Calculated properties

When a Se vacancy with added H near the interface of amorphous HfO2 on monolayer WSe2 (1.6 Å into the monolayer WSe2 from interface 1) is calculated with TASK (remark: one site in one model; one charge is only metastable; includes a wider rearrangement of the stack; its depth differs with its charge; the same calculation in HSE06 missed its lab check), the transition level above valence band of monolayer WSe2 (-2/-3) is 1.79 eV.
When V_O near the a-Al$_2$O$_3$/1L-WSe$_2$ interface (1.7 Å into the amorphous Al2O3 from interface 1) is calculated with HSE06+D3(BJ) (remark: one site in one model; a metastable level; a lower structure may be missing; this method missed its lab check), the transition level above valence band of monolayer WSe2 (+2/+1) is 0.37 eV.